Simulation summary

amorphous Al₂O₃ with 7.2 OH/nm², reaction O-H* + Hf(NMe2)4 → O-Hf(NMe2)3* + HNMe2 (Hf(NMe2)4 = tetrakis(dimethylamido)hafnium) at a full inhibitor layer of acetic acid (bound by AcOH + OH* → C2H3O2* + H2O; 5.4 per nm²), less one molecule per cell,, 1.11 nm² supercell, gas pressure 10 Pa by transition-state theory on rev-vdW-DF2//r2SCAN+rVV10 (remark: not checked against measurements; from a constrained structure, not a true saddle; one patch of a glass that a learned potential made; the reference layer relaxed to a lower form; the slab has a lower form; with estimated vibrations) → log10 of the net rate per site in s⁻¹ at 150 °C, ignoring competing reactions -25.8, log10 of the net rate per site in s⁻¹ at 250 °C, ignoring competing reactions -22.0, log10 of the net rate per site in s⁻¹ at 350 °C, ignoring competing reactions -19.4